Calculated properties

Calculations on the (01-12) surface of Mg2Rh3Sb2 (R3m) (ending in Mg over Mg and 2 Rh and, on the other side, ending in Rh over 2 Sb) with r²SCAN yield an avg. surface energy γs of 1.24 J/m2 and an average isotropic surface stress (positive = tensile) of 0.9 N/m.
Calculations on the (103) surface of AgCuZnSnSe4 (I-4) (ending in Se over Sn and, on the other side, ending in Ag over Se) with r²SCAN+rVV10 yield an avg. surface energy γs of 0.60 J/m2 and an average isotropic surface stress (positive = tensile) of 0.7 N/m.
With r²SCAN, we obtain for the (101) surface of chalcopyrite AgGaS2 (I-42d) (ending in S over Ga and, on the other side, ending in Ag over S) an avg. surface energy γs of 0.47 J/m2 and an average isotropic surface stress (positive = tensile) of -0.1 N/m.
Calculations on the (001) facet of orthorhombic Co2B (dicobalt boride) (Fddd) (top layer Co, then 2 B and, on the other side, top layer 2 Co, then Co) with r²SCAN yield an avg. surface energy γs of 2.98 J/m2 and an average isotropic surface stress (positive = tensile) of 2.3 N/m.
With r²SCAN, we obtain for the (10-12) surface of InTaS2 (P-6m2) (ending in half a plane of S over In and, on the other side, ending in half a plane of S over TaS) an avg. surface energy γs of 0.72 J/m2 and an average isotropic surface stress (positive = tensile) of 0.7 N/m.
Calculations on the (201) facet of triclinic ZnGa2SeS3 (P1) (top layer ZnGa2SeS3, then ZnGa2SeS3) with r²SCAN yield an avg. surface energy γs of 0.61 J/m2, an ESS − EV (filled surface states) of 0.64 eV and an average isotropic surface stress (positive = tensile) of 0.1 N/m.
Calculations on the (01-12) facet of rhombohedral Ta14AuS2 (R-3) (top layer Ta, then Ta and, on the other side, top layer S, then Ta) with r²SCAN yield an avg. surface energy γs of 2.63 J/m2 and an average isotropic surface stress (positive = tensile) of 2.9 N/m.
With r²SCAN, we obtain for the (110) facet of orthorhombic Fe14CoGe (Cmmm) (top layer 2 Fe (out of Fe3Ge), then 4 Fe and, on the other side, top layer FeGe (out of Fe3Ge), then 4 Fe) an avg. surface energy γs of 2.48 J/m2 and an average isotropic surface stress (positive = tensile) of 2.3 N/m.
With r²SCAN, we obtain for the (10-11) surface of BaIr2Cu (R3m) (ending in Ir over Ir and Ba and, on the other side, ending in Cu over Ba) an avg. surface energy γs of 1.52 J/m2 and an average isotropic surface stress (positive = tensile) of 0.5 N/m.
With r²SCAN, we obtain for the (110) facet of cubic Sr4Ir6O19 (I23) (top layer SrO (out of SrO2), then IrO2 and, on the other side, top layer O (out of SrO2), then Ir) an avg. surface energy γs of 1.20 J/m2 and an average isotropic surface stress (positive = tensile) of 0.1 N/m.
With r²SCAN+rVV10, we obtain for the (001) surface of Ba2GeSb4S10 (P42/mbc) (ending in 2 S over Ba2Ge and, on the other side, ending in 2 S over Sb4S2) an avg. surface energy γs of 0.45 J/m2 and an average isotropic surface stress (positive = tensile) of 0.4 N/m.
Calculations on the (100) facet of cubic double perovskite NaBa2OsO6 (top layer a half layer of O, then 2 Ba and, on the other side, top layer a half layer of O, then NaOsO4) with r²SCAN yield an avg. surface energy γs of 1.00 J/m2 and an average isotropic surface stress (positive = tensile) of 0.6 N/m.
With r²SCAN, we obtain for the (100) surface of MgZnS2 (P-4m2) (ending in MgS over ZnS and, on the other side, ending in ZnS over MgS) an avg. surface energy γs of 0.60 J/m2 and an average isotropic surface stress (positive = tensile) of 0.2 N/m.
Calculations on the (101) surface of Ba3Al2SnSi (Imm2) (ending in Al over Al and Ba and, on the other side, ending in Ba over Sn) with r²SCAN yield an avg. surface energy γs of 0.78 J/m2 and an average isotropic surface stress (positive = tensile) of 0.9 N/m.
Calculations on the (111) facet of cubic TiRuRhGa (F-43m) (top layer Ga, then Ru and, on the other side, top layer Rh, then Ti) with r²SCAN yield an avg. surface energy γs of 3.02 J/m2 and an average isotropic surface stress (positive = tensile) of 2.0 N/m.
With r²SCAN, we obtain for the (0001) facet of rhombohedral Y5Hf3N8 (R-3m) (top layer a half layer of Y, then 4 N) an avg. surface energy γs of 2.41 J/m2 and an average isotropic surface stress (positive = tensile) of 1.6 N/m.